{"compound": "CdTl2RbCl5", "space_group": "Immm, No. 71", "method": "r²SCAN+rVV10", "mean electron effective mass [electron masses]": 0.39}
{"compound": "TaPb2Tl3S6", "space_group": "C2/m, No. 12", "method": "r²SCAN+rVV10", "mean electron effective mass [electron masses]": 1.30}
{"compound": "WMo2Se6", "space_group": "P-6m2", "method": "r²SCAN+rVV10", "mean electron effective mass [electron masses]": 0.66}
{"compound": "NbAm2ScO6", "space_group": "P2_1/c, No. 14", "method": "r²SCAN", "mean electron effective mass [electron masses]": 1.20}
{"compound": "HfCrNaS4", "space_group": "P2/m, No. 10", "method": "r²SCAN", "mean electron effective mass [electron masses]": 0.76}
{"compound": "ZnPrSbO", "space_group": "P4/nmm, No. 129", "method": "r²SCAN", "mean electron effective mass [electron masses]": 0.19}
{"compound": "hexagonal CdLiBO3", "method": "r²SCAN", "mean electron effective mass [electron masses]": 0.50}
{"compound": "Mg2MnN2", "space_group": "C2/m", "method": "r²SCAN", "mean electron effective mass [electron masses]": 1.50}